Simulation summary

According to HSE, S on Ge's site in diamond-cubic Ge in Fd-3m (charge +2) (remark: from a small supercell, whose images affect the defect strongly) has an onsite force constant Φii of the sulfur atom along any direction of 5.7 eV/Å².
At the PBEsol on HSE06 geometries level, a P dopant on a C site adjacent to a Mg dopant on a Si site (PC–MgSi) in 4H-SiC (4H polytype, charge 0, spin 1/2, on the quasi-cubic site of C and the quasi-cubic site of Si, about Cs symmetry, nucleus: Mg with 4 C at 2.03 to 2.53 Å and 1 P at 2.34 Å, part of the defect, 2.13 Å from the atom with the most spin) shows a ²⁵Mg nuclear quadrupole coupling constant of -13.9 MHz and a spin density integrated over the atom's Voronoi cell of 0.043 electrons.
According to harmonic transition-state theory on RPBE//rev-vdW-DF2, decomposition of SiHCl₃* to SiHCl₂* + Cl* on Co/Si-terminated CoSi(100) preloaded with 8.5 Cl/nm² (1.17 nm² cell) (remark: the saddle has no imaginary mode on a rigid slab; the layer rearranges into a higher form than its reference, and a lower one may exist; any barrier to entering the layer is left out) has a log10 of the reactive sticking probability at 300 °C, assuming no blocking by the layer of -45.3.
At the ωB97M-V//r2SCAN+rVV10 level, OH adsorbed on α-cristobalite SiO2(101) with 4.9 Si-H per nm² (coverage 0.61 per nm², reacted: its O on 1 Si, H came loose from the slab, and in the surface 1 Si-H bond opened) (remark: not checked against measurements; other products may be lower) shows a reactive adsorption energy E_ads vs. gas-phase adsorbate (more negative = stronger binding) of -1.68 eV.